First-principles data

AuLaCaTe₃ [Cmcm] by r2SCAN+rVV10 → effective mass of holes in the c direction 0.49 m0, mh* (∥ a) 0.73 m0, hole effective mass along the b axis 1.6 m0
MnSbS2 [R-3m] by HSE06 hybrid DFT → calculated band-gap energy 0.00 eV
RhNbTa₁₄ [Cmmm] by r2SCAN meta-GGA → atomic volume 17.7 Å³ per atom
Ni₉Hf₂Y [R3̄m] by r2SCAN meta-GGA → total magnetic moment per atom 0.05 μB/atom
Cu₂AgF₈ [I222] by r2SCAN meta-GGA → density 4.51 g/cm3
Ga₂MgLa [Pnma] by r2SCAN meta-GGA → magnitude of CQ(Mg) 2.92 MHz, position of the highest-frequency peak in the magnesium NQR spectrum 0.824 MHz
Ga₇Pd₂Sc₃ [Cmmm] by r2SCAN meta-GGA → heat of formation -0.63 eV atom⁻¹
Pu2(SO4)3 [C2/c] by r2SCAN+U → magnetic polarization J 0.37 T
TiMnCo2Pt2Al2 [P-4m2] by r2SCAN meta-GGA → ratio of absorption cross-section to particle volume for a small sphere suspended in water at wavelengths of 400 to 700 nm 9.2 μm²/μm³, ratio of absorption cross-section to particle volume for a small sphere suspended in water at wavelengths of 700 to 1350 nm 3.8 μm²/μm³
Cu₉Mg₂Gd [P6₃/mmc] by r2SCAN meta-GGA (remark: metallic, and in good metals electrons carry most of the heat) → K/G 2.41, longitudinal wave speed cL 4.81 km/s, transverse speed of sound 2.48 km/s, average speed of sound 2.78 km/s, θD 341 K, minimum lattice thermal conductivity 0.92 W m-1 K-1
Pt₂MgSc [Fm3̄m] by r2SCAN meta-GGA → L* 84, color coordinate a* 5, CIELAB b* (+ yellow, − blue) 29, C* (CIELAB color) 29
Au₂Pd₇ [P3̄1m] by r2SCAN meta-GGA → NN Pd–Pd separation 2.76 angstrom, NN Au–Au separation 2.80 angstrom, shortest Pd–Au bond length 2.80 angstrom